Calculated properties

PBEsol gives orthorhombic Ti$_6$Ag$_5$Au$_3$ in Amm2 a density of states within about 0.4 eV of the Fermi level of 0.652 states/eV per atom, a spin polarisation near the Fermi level of 8.43 %, a largest spin moment on one atom of 0.353 μB and an energy of mixing from Ti3Au4 and Ti3Ag4 in the I4/mmm structure of -11.04 meV/atom.
HSE06 predicts that the neutral fluorine vacancy (VF) (next to 3 Li and 1 Mn) in monoclinic Li$_2$MnF$_5$ in C2/c (32-atom simulation cell) has a theoretical gap between filled and empty levels of 2.282 eV, a net spin moment of the cell of 1 μB and a largest spin moment on one atom of 4.273 μB.
TASK predicts that the neutral gallium vacancy (VGa) in orthorhombic CsGaH$_4$ in Pnma (48-atom simulation cell) has a net spin moment of the cell of 1 μB and a largest spin moment on one atom of 0.015 μB.
optB88-vdW gives orthorhombic InLuO$_3$ in Cmcm a theoretical band gap of 2.46 eV.